First-principles data

Crystal; Space group; Case; Functional; Remark; Result
rocksalt MgO with 4 Mg replaced by Ba in a supercell of 16 formula units; -; one quasi-random cell, stress-free, space group P1, pseudocubic axes a ≤ b ≤ c, single domain at 0 K and fixed strain; DFT (LDA); "the same calculation in r2SCAN+rVV10 missed its lab check; the rock-salt cell is probably only metastable; the rock-salt cell is partly reconstructed; r2SCAN+rVV10 misses the rise in permittivity seen in real (Be,Mg)O films"; "minimum eigenvalue of the total (electronic + ionic) dielectric tensor 13.3; principal static dielectric constant ε_2 (ε_1 ≤ ε_2 ≤ ε_3) 14.4; largest principal static dielectric constant 20.9"
gaseous NbOF3⁻; -; doublet, anion of: trifluorooxoniobium; ωB97X-D3(BJ); -; "ZPE correction 0.215 eV; minimum harmonic frequency ω_min 95 cm-1; largest harmonic wavenumber 964 cm-1"
amorphous AlN; -; one H2O molecule, at one cell's lowest site, centred 2.15 Å from the nearest atom of the undisturbed glass, closest contact H to N 1.44 Å; r2SCAN on r2SCAN+rVV10 geometries; "not checked against measurements; a learned potential made the glass; for the intact gas, which may also react with the glass"; solution energy (relative to the free gas, negative if bound) 0.56 eV
gas-phase ion-pair formation e⁻ + SnCl3(NEt2) → SnCl2(NEt2)⁺ (as loosely held pieces) + Cl⁻ + e⁻; -; -; ωB97M-V//ωB97X-D3(BJ); not checked against measurements; thermochemical threshold at 0 K 5.74 eV
Nb-doped t-Hf0.5Zr0.5O2 (P42/nmc) with 12.5% of cation sites substituted and 3.12% of cation sites vacant for charge compensation; -; stress-free, one quasi-random Zr14Hf13Nb4O64 cell; DFT-PBEsol; "not checked against measurements; the tetragonal cell is distorted, and is tetragonal only on average"; "minimum pseudocubic lattice parameter 5.047 Å; intermediate axis length of the pseudocubic unit cell 5.060 Å; pseudocubic long-axis length 5.184 Å"
bare β-Si3N4(0001); -; "C atom (bonded to H, N and C, and to N of the surface; one of 2 alike) of intact adsorbed pyridine, coverage 0.67 per nm²"; PBEsol ΔSCF on r2SCAN+rVV10 geometries; "not checked against measurements; the surface is metastable, as it has a lower form"; core-level C 1s binding-energy shift (relative to C bonded to H, N and C in gaseous pyridine) 0.38 eV
amorphous InGaZnO4 (cooled at 3 K/ps); -; In atom (bonded to 5 O at 2.04 to 2.31 Å), defect-free, quenched sample 7; r2SCAN with semicore states; "such values missed their lab check, which had only other elements; a learned potential made the glass"; QCC C_Q for In-115 314 MHz
chromium–palladium neutral-atom pair in isolation; -; lowest electronic state found, relative to the separate atoms; scalar-relativistic ωB97M-V; not checked against measurements; "interatomic potential at 1.2 Å 44.43 eV; interatomic potential at 1.3 Å 27.65 eV; interatomic potential at 1.4 Å 17.53 eV; interatomic potential at 1.5 Å 10.92 eV; interatomic potential at 1.6 Å 6.324 eV; interatomic potential at 1.8 Å 1.575 eV"
[NiCl4(H2O)2]2− in water; -; octahedral, triplet; B3LYP-D4/C-PCM with no outer waters; a species may have a lower form; "O–H bond length for the most positively charged H 0.973 Å; zero-point energy 137.3 kJ/mol; CN_Ni 6"
the gas-phase dissociative electron attachment e⁻ + OsF3 → OsF2 + F⁻; -; -; B2GP-PLYP-D3(BJ)//ωB97X-D3(BJ); not checked against measurements; thermochemical threshold at 0 K 0.38 eV
W5Si3; I4/mcm; Si on W's site, site of multiplicity 16 and symmetry m..; r2SCAN + dilute-defect thermodynamics; not checked against measurements; "apparent activation energy of defect formation at 300 °C in the perfectly stoichiometric compound 2.40 eV; apparent defect formation energy at 300 °C, 0.2 at.% excess Si 1.07 eV; apparent defect formation energy at 300 °C, 0.2 at.% excess W 2.90 eV"
B4 zinc oxide; -; complex of a vacant O site and a H interstitial, net spin 1 μB at charge +2 and 0 μB at charge +1, in a metastable form at charge +1; HISS + one-dimensional multiphonon theory with HSE06 coupling; "one charge is never the lowest (negative U); the pair isn't bound at some charges; near or past the s-wave limit, so it only shows fast capture; such values missed their lab check badly, and real capture can be far faster"; direct nonradiative multiphonon electron capture cross section at T = 300 K, initial charge state +2 5.7e-14 cm²